According to PBEsol on HSE06 geometries, the complex formed by a substitutional Au impurity and an interstitial F atom in silicon (charge 0, spin 1, about Cs symmetry, nucleus: Si with 4 Si at 2.35 to 2.37 Å, 3.83 Å from the atom with the most spin, mean of 2 alike) (remark: the ground state is unsure) has a Voronoi atomic spin population ρ of 0.011 electrons.
At the r2SCAN on HSE06 geometries level, O on C's site next to a vacancy of Si in 3C-SiC (space group F-43m) (3C polytype, charge 0, spin 1, about C3v symmetry, nucleus: C with 4 Si at 1.88 to 1.91 Å, 2.98 Å from the atom with the most spin, mean of 6 alike) shows a Voronoi atomic spin population ρ of 0.032 electrons.